First-principles data

Task: estimate the DFT (r2SCAN) result for tetragonal hafnium nitride (Hf$_{5}$N$_{4}$) in I4/m.
Answer: average Bader volume per Hf atom 13.6 Å^3 and average Bader volume per N atom 12.0 Å^3